interstitial O atom at the boundary between fcc Cu grains meeting on (1 -4 1)/(-11 -4 5), asymmetric Σ27, 35.4°, site ranked 65 of 91 by stability with a machine-learned interatomic potential (1 = most stable), 1.23 solute atoms/nm²; RPBE (remark: not checked against measurements); segregation energy from its most stable site in bulk Cu (negative if bound): -0.46 eV